According to LDA, a 2D slab of α-GeS (layer number N = 1) (remark: doubtful: it relaxed to a cell whose proportions differ from the given one's by over 8%) has an energy of cleavage of 0.5 J m-2.
According to rev-vdW-DF2, a 2D slab of orthorhombic GeSe (N = 3 layers) (remark: doubtful) has an energy of cleavage of 0.5 J m-2.
At the SevenNet-0+D3(BJ) (machine-learned potential) level, a sheet of BiSbSeTe2 (R3m) (3 layers) shows an energy of cleavage of 0.5 J m-2.
At the r2SCAN+D3(BJ)-ATM level, a 2D slab of beta-GaS (N = 2 layers) shows an energy of cleavage of 0.2 J m-2.
At the PBE+D3(BJ) level, a 2D slab of HfSeTe (P3m1) (N = 2 layers) shows an energy of cleavage of 0.5 J m-2.
At the LDA level, a 2D slab of tetragonal PbO (layer number N = 1) shows an energy of cleavage of 0.3 J m-2.
At the r2SCAN+D3(BJ) level, a 2D slab of In3Ga3Se2Te4 (Cm) (N = 2 layers) shows an energy of cleavage of 0.2 J m-2.
According to PBE+D3(BJ), a 2D slab of MoTe4Br (P-1) (N = 2 layers) has an energy of cleavage of 0.4 J m-2.